Calculations on Au2InScO6 [P2/m] with GGA-PBEsol (remark: without LO-TO splitting) yield a top optical phonon of 754 cm⁻¹. With MACE-MPA-0 (machine-learned potential), we obtain for Bi2Sb4O8Se [P-1] (remark: without LO-TO splitting) a top optical phonon of 650 cm⁻¹. Calculations on Ni2CoFe [P4/mmm] (-2% biaxial strain in the (001) plane) with HSE (remark: without LO-TO splitting) yield a top optical phonon of 306 cm⁻¹. Calculations on ReO3-type TiF3 with r²SCAN (remark: without LO-TO splitting) yield a top optical phonon of 529 cm⁻¹.